1. triclinic ordered YAgSTe0.5Se0.5 (space group P1, triclinic): DFT-r2SCAN direction-averaged hole mass mh (harmonic mean) 0.473 m_e, Hill-averaged shear modulus GH 28.00 GPa, VRH Young's modulus 73.00 GPa, ΔH_mix relative to YAgSSe (P21) and YAgSTe (P21) 5.278 meV per atom, ν_VRH 0.304, longitudinal acoustic velocity (polycrystalline average) 4.195 km s⁻¹
2. trigonal CsLiTeCl6 (space group P312, trigonal): ωB97X average volume per atom 32.9 Å³/atom